optB88-vdW on rev-vdW-DF2 geometries gives an ordered monolayer of the alkyne C8H6 (R-C≡CH → RCC* + ½ H2, R = phenyl) on bare Rh(111) (3.22 molecules per nm², 1 per cell) (remark: not checked against measurements) a reaction energy per molecule relative to the uncoated surface and gas-phase molecules (negative = favorable) of -2.31 eV.

TASK predicts that a single oxygen vacancy with an added NH unit near the amorphous SiO2/amorphous InGaZnO4 heterointerface (1.6 Å into the amorphous SiO2 from interface 1) (remark: one site in one model; shallow levels aren't counted) has a stable charge state q for any EF in the a-InGaZnO4 gap of 0.00 e.

r²SCAN gives the complex formed by substitutional Ca on the Ga site and substitutional Si on the Ga site (Ca_Ga–Si_Ga) in Ga1 N1 (charge 0, C1 symmetry, local vibrational mode: the 7th highest of 9, in a phonon gap) (remark: its lab check passed, but had no case like this) a change in harmonic wavenumber when the defect's silicon-28 atom is replaced by silicon-30 of -5.7 cm-1.

r2SCAN-D4/SMD//B3LYP-D4 gives aqueous-phase Ge-O bond scission by HF in the SiGe oxide model cluster Ge(OH)3-OSiH3 (4 further explicit waters, etchant at 1 mol/L, associative path) (remark: this method missed its lab check) a free energy of the pre-reaction complex with respect to the isolated reactants at 25 °C of 17.9 kJ mol⁻¹, a relative Gibbs energy of TS1 (Ge-F formation, 25 °C, separated reactants taken as zero) of 29.1 kJ mol⁻¹, a Gibbs free energy of the first intermediate (adduct) relative to the separated reactants at 25 °C of 8.0 kJ mol⁻¹, a Gibbs free energy change from the isolated reactants to the second transition state (hydrogen transfer) at 25 °C of 12.4 kJ mol⁻¹, a ΔG(IM2) relative to isolated reactants (adduct, T = 25 °C) of 15.5 kJ mol⁻¹ and a G_rel of the 3rd TS (Ge-O bond-breaking step, T = 25 °C, zero at isolated reactants) of 27.9 kJ mol⁻¹.